1. Fe2HBr8 in C2/m: hybrid DFT (HSE06) theoretical minimum direct energy gap 0.35 eV
2. MnCu4 in I4/m: DFT (r2SCAN) volume 12.0 Å³/atom